DFT results

compound, case, theory, remark, result
clean Ru(0001) surface, "reaction Ru(dmbd)(CO)3 → Ru(dmbd)(CO)2* + CO* (Ru(dmbd)(CO)3 = tricarbonyl(2,3-dimethylbutadiene)ruthenium) at a full inhibitor layer of (dimethylamino)trimethylsilane (bound by SiMe3(NMe2) → SiC5H14N* + ½ H2; 1.9 per nm²), less one molecule per cell,, A = 1.57 nm², P = 10 Pa", transition-state theory on optB88-vdW//r2SCAN+rVV10, "not checked against measurements; from a constrained structure, not a true saddle; the product can fall back, so it assumes a further step that takes 1 s; with estimated vibrations", "log10(r_net / s⁻¹) per site at 150 °C, competing reactions neglected 3.7; log10(r_net / s⁻¹) per site at 250 °C, competing reactions neglected 3.1; log10(r_net / s⁻¹) per site at 350 °C, competing reactions neglected 2.6"
amorphous MoO₃ with 4.1 OH/nm² (model of the native oxide on Mo), "reaction BuPO3H2 → O2P(OH)Bu* + H* (by O-H scission; BuPO3H2 = butylphosphonic acid), A = 1.46 nm², P = 10 Pa", transition-state theory on rev-vdW-DF2//r2SCAN+rVV10, "this method missed its lab check on sticking probabilities; a higher saddle may lie on the way; no saddle was found; one patch of a glass that a learned potential made; the path is probably at a poor site; the product can fall back, so it assumes a further step that takes 1 s", "log10(r_net / s⁻¹) per site at 150 °C, competing reactions neglected -6.0; log10(r_net / s⁻¹) per site at 250 °C, competing reactions neglected -5.6; log10(r_net / s⁻¹) per site at 350 °C, competing reactions neglected -7.4; log10(r_net / s⁻¹) per site at 450 °C, competing reactions neglected -8.7"